Simulation summary

With r²SCAN+U, we obtain for Cu3Fe2(SeO3)6 (P2_1/c) an electron DOS mass mde of 20 m₀, a conduction-band effective DOS at 300 K of 2.3e+21 cm^-3, an energy separation to the next conduction band of the same spin of 0.00 eV, a hole effective mass mh* of 33 m₀, a mdh* of 10 m₀ and a valence-band effective DOS at 300 K of 7.9e+20 cm^-3.

With r2SCAN, we obtain for CuP3O9 (P2_12_12_1) an energy separation to the next valence band of the same spin of 0.00 eV and an energy separation between the spin-up and spin-down valence-band maxima of 0.05 eV.

With r2SCAN, we obtain for La3Ni7Ru2 (R-3m) a bare intraband plasma frequency ħω_p of 1.94 eV, an unscreened plasma energy (minimum over polarisation directions) of 1.77 eV, an energy of the lowest-lying plasmon of 11.92 eV, a Q_LSP (−ε′/ε″) at 633 nm of 0.10, a solar absorptance αs (opaque) of 37 % and a T_vis of a 10 nm film of 16 %.

With r2SCAN, we obtain for VMoB (Pnma) an absolute value of the nuclear quadrupole coupling constant of molybdenum of 1.28 MHz, a highest Mo NQR frequency of 0.353 MHz, a main component Vzz of the EFG tensor at B of -0.40 ×10²¹ V/m², an EFG asymmetry parameter η at the B site of 0.44, an absolute value of the nuclear quadrupole coupling constant of boron of 0.393 MHz and a highest B NQR frequency of 0.203 MHz.